With HSE06, we obtain for zircon-type TmPO4 (remark: 4f levels left out) a computed band gap of 8.39 eV.
Calculations on LiVSi2O6 pyroxene with PBE yield a density of 3.27 g/cm³, an energy above competing phases of 41 meV/atom and a cohesive energy of 6.03 eV/atom.
With r2SCAN, we obtain for cubic Fe9Co17Si6 (Fm-3m, #225) a volume of 11.0 Å³ per atom.
With PBE, we obtain for tetragonal ordered LiBr0.5Cl0.5 (P-4m2, #115) a net magnetic moment of 0.00 μB per atom.